Calculated properties

At the B3LYP-D4/C-PCM with no outer waters level, the [CoF(H2O)5]²⁺ complex in water (octahedrally coordinated, singlet spin state) shows a d(Co–F) of 1.807 Å, a shortest Co–O(water) distance of 1.914 Å and a longest Co–O(H2O) bond of 1.939 Å. According to B3LYP-D4/C-PCM with no outer waters, [CoF(H2O)5]⁺(aq) (oct., spin mult. 4) has a d(Co–F) of 1.948 Å, a shortest Co–O(water) distance of 2.138 Å and a longest Co–O(H2O) bond of 2.162 Å.